Simulation summary

hexagonal HfCo₆Ge₆ (P6/mmm), biaxial ε_∥ = +1.6%, (101̄0) plane / r2SCAN+rVV10 / density of states within about 0.4 eV of the Fermi level 0.607 states/eV per atom
trigonal Zr₃NbAl₂C₂ (P3̄m1), ordered P3̄m1 structure with 17% unlike-atom pairs / TPSS (remark: doubtful: it includes the strain energy of another functional's geometry) / energy relative to the P3m1 order -0.082 meV/atom
monoclinic CsAlTe₂ (C2/c) / SevenNet-l3i5 (machine-learned potential) / bulk modulus 8 GPa
trigonal PtCu₃Al₆ (P3m1) / EAM (force field) / lowest optical phonon at the zone centre (negative if imaginary) 38.41 cm⁻¹